Computed values

r2SCAN gives IrPtAg (space group No. 129) an electrons per atom (filled shells, Ir 5d) of 7.8, a band centre from the Fermi level (filled shells, Ir 5d) of -3.88 eV, an electrons per atom (filled shells, Pt 5d) of 9.0, a band centre from the Fermi level (filled shells, Pt 5d) of -3.36 eV, an electrons per atom (filled shells, Ag 4d) of 9.9 and a band centre from the Fermi level (filled shells, Ag 4d) of -4.59 eV. r2SCAN predicts that Fr2Ga2As2O7 (space group Imm2) has an electrons per atom (filled shells, Ga 4s) of 0.5, a band centre from the valence band top (filled shells, Ga 4s) of -6.20 eV, an electrons per atom (filled shells, Ga 4p) of 0.8, a band centre from the valence band top (filled shells, Ga 4p) of -3.86 eV, an electrons per atom (filled shells, As 4s) of 1.3 and a band centre from the valence band top (filled shells, As 4s) of -6.85 eV. r2SCAN gives V11Pt (space group No. 71) an electrons per atom (filled shells, V 3d) of 4.0, a band centre from the Fermi level (filled shells, V 3d) of -1.41 eV, an electrons per atom (filled shells, Pt 5d) of 8.8 and a band centre from the Fermi level (filled shells, Pt 5d) of -4.77 eV. r²SCAN+U gives NiSbO2 (space group No. 166) an electrons per atom (filled shells, O 2p) of 5.1 and a band centre from the Fermi level (filled shells, O 2p) of -3.78 eV. r²SCAN+rVV10 predicts that C12H14N2O10U (space group No. 2) has an electrons per atom (filled shells, N 2p) of 3.6, a band centre from the valence band top (filled shells, N 2p) of -3.22 eV, an electrons per atom (filled shells, H 1s) of 0.5, a band centre from the valence band top (filled shells, H 1s) of -5.61 eV, an electrons per atom (filled shells, U 6d) of 1.7 and a band centre from the valence band top (filled shells, U 6d) of -3.69 eV. r²SCAN+rVV10 gives CeYGeCl2 (space group No. 156) an electrons per atom (filled shells, Ce 5d) of 1.8, a band centre from the valence band top (filled shells, Ce 5d) of -2.98 eV, an electrons per atom (filled shells, Ce 4f) of 1.2, a band centre from the valence band top (filled shells, Ce 4f) of -0.13 eV, an electrons per atom (filled shells, Y 4d) of 1.7 and a band centre from the valence band top (filled shells, Y 4d) of -2.73 eV. r2SCAN gives Y3Mg2Ir2PdZn (space group Amm2) an electrons per atom (filled shells, Zn 3d) of 10 and a band centre from the Fermi level (filled shells, Zn 3d) of -7.31 eV. r2SCAN predicts that LaCuGa2Al4 (space group No. 123) has an electrons per atom (filled shells, Ga 4s) of 1.0, a band centre from the Fermi level (filled shells, Ga 4s) of -7.59 eV, an electrons per atom (filled shells, Ga 4p) of 2.3, a band centre from the Fermi level (filled shells, Ga 4p) of -3.48 eV, an electrons per atom (filled shells, Al 3p) of 2.1 and a band centre from the Fermi level (filled shells, Al 3p) of -4.02 eV. r²SCAN+rVV10 gives Y4AlSe2 (space group No. 63) an electrons per atom (filled shells, Y 4d) of 2.1, a band centre from the Fermi level (filled shells, Y 4d) of -2.30 eV, an electrons per atom (filled shells, Al 3p) of 2.5, a band centre from the Fermi level (filled shells, Al 3p) of -1.47 eV, an electrons per atom (filled shells, Se 4p) of 4.5 and a band centre from the Fermi level (filled shells, Se 4p) of -4.92 eV. r2SCAN gives Sr2Cu6P3 (space group P-62m) an electrons per atom (filled shells, Cu 3d) of 9.8, a band centre from the Fermi level (filled shells, Cu 3d) of -3.04 eV, an electrons per atom (filled shells, P 3p) of 4.5 and a band centre from the Fermi level (filled shells, P 3p) of -3.39 eV. r²SCAN+rVV10 gives C16H14N2O5 (space group No. 2) an electrons per atom (filled shells, N 2p) of 1.8 and a band centre from the valence band top (filled shells, N 2p) of -8.85 eV. r2SCAN predicts that BaPd2InGe (space group No. 129) has an electrons per atom (filled shells, In 5p) of 2.1, a band centre from the Fermi level (filled shells, In 5p) of -2.81 eV, an electrons per atom (filled shells, Ge 4s) of 1.6, a band centre from the Fermi level (filled shells, Ge 4s) of -8.68 eV, an electrons per atom (filled shells, Ge 4p) of 3.0 and a band centre from the Fermi level (filled shells, Ge 4p) of -2.89 eV. r2SCAN gives Rh2Pt (space group P-3m1) an electrons per atom (filled shells, Rh 4d) of 8.1, a band centre from the Fermi level (filled shells, Rh 4d) of -3.04 eV, an electrons per atom (filled shells, Pt 5d) of 8.9 and a band centre from the Fermi level (filled shells, Pt 5d) of -3.87 eV. r2SCAN gives LaMg3Ag (space group No. 62) an electrons per atom (filled shells, La 5d) of 2.7, a band centre from the Fermi level (filled shells, La 5d) of -1.16 eV, an electrons per atom (filled shells, La 4f) of 0.1, a band centre from the Fermi level (filled shells, La 4f) of -0.81 eV, an electrons per atom (filled shells, Ag 4d) of 9.8 and a band centre from the Fermi level (filled shells, Ag 4d) of -5.40 eV. r2SCAN gives LaAgAl4 (space group No. 12) an electrons per atom (filled shells, La 5d) of 2.3, a band centre from the Fermi level (filled shells, La 5d) of -2.27 eV, an electrons per atom (filled shells, La 4f) of 0.2, a band centre from the Fermi level (filled shells, La 4f) of -1.52 eV, an electrons per atom (filled shells, Ag 4d) of 9.7 and a band centre from the Fermi level (filled shells, Ag 4d) of -6.18 eV. r²SCAN+rVV10 gives BaPmAgTe3 (space group No. 63) an electrons per atom (filled shells, Ag 4d) of 9.9, a band centre from the valence band top (filled shells, Ag 4d) of -4.31 eV, an electrons per atom (filled shells, Ba 5p) of 6.0, a band centre from the valence band top (filled shells, Ba 5p) of -13.50 eV, an electrons per atom (filled shells, Pm 5d) of 2.0 and an electrons per atom (filled shells, Te 5s) of 1.8.